DFT results

Q: What does r²SCAN give for ZrAuAl (No. 216) (remark: without LO-TO splitting)?
A: The highest-frequency Γ mode without LO–TO splitting is 256 cm⁻¹.

Task: estimate the PET-OMat-S (machine-learned potential) result for CaZn$_{2}$Ga$_{2}$N$_{4}$ (No. 8) (remark: without LO-TO splitting).
Answer: highest-frequency Γ mode without LO–TO splitting 696 cm⁻¹